spinel ZnGa2O4 (Fd-3m) | MACE-MPA-0+D3(BJ) (machine-learned potential) | formation energy -2.00 eV atom⁻¹
hexagonal intermetallic Cu3Sn (P63/mmc) | GGA-PBE | formation energy 0.00 eV atom⁻¹; vs measured: Cu3Sn (ε): formation enthalpy = -30 kJ/mol
orthorhombic CrGe2SeS2 (Immm) | PET-OMat-S (machine-learned potential) | formation energy -0.23 eV atom⁻¹
monoclinic GeBiSbTe4 (Pm), ultrathin sheet, 1 monolayer | RPBE (remark: doubtful: it includes the strain energy of another functional's geometry) | formation energy -0.14 eV atom⁻¹
rhombohedral zinc bismuth telluride ZnBi2Te4 (R-3m), ultrathin sheet, 1 monolayer | MACE-MPA-0 (machine-learned potential) (remark: doubtful: it includes the strain energy of another functional's geometry) | formation energy -0.24 eV atom⁻¹
Hf2SiGeO8 (Immm) | GGA-PBEsol | formation energy -2.85 eV atom⁻¹
monoclinic MgCdCu4Si2Se8 (Pm) | GGA-PBEsol | formation energy -0.44 eV atom⁻¹
NaBiO2 (C2/c) | DFT-LDA (remark: doubtful: it includes the strain energy of another functional's geometry) | formation energy -1.57 eV atom⁻¹
tetragonal CoPdGeSi (P4mm) | MACE-MPA-0 (machine-learned potential) | formation energy -0.28 eV atom⁻¹
monoclinic WMo3SeTe7 (Pm), ultrathin sheet, 1 monolayer | SevenNet-l3i5 (machine-learned potential) (remark: doubtful: it includes the strain energy of another functional's geometry) | formation energy -0.24 eV atom⁻¹
alpha-quartz silicon dioxide (P3221) | GGA-PBE | formation energy -2.69 eV atom⁻¹; vs measured: formation enthalpy = -911 kJ/mol (α-quartz, 298 K)
γ-tellurium dioxide | MS2 (remark: doubtful: it includes the strain energy of another functional's geometry) | formation energy -1.16 eV atom⁻¹; vs measured: TeO2 (P41212): formation enthalpy = -77.3 kcal/mol (298 K)
BaHfSbBi (R3m) | PET-OMat-S (machine-learned potential) | formation energy -0.58 eV atom⁻¹
monoclinic ZrTiSiGe (P21/m) | PET-MAD-S 1.6 (machine-learned potential) | formation energy -0.80 eV atom⁻¹
orthorhombic intermetallic PtAuSn8 (C222) | PET-MAD-S 1.6 (machine-learned potential) | formation energy -0.10 eV atom⁻¹
SnZnSe2 (R3m) | r²SCAN (remark: doubtful: it includes the strain energy of another functional's geometry) | formation energy -0.50 eV atom⁻¹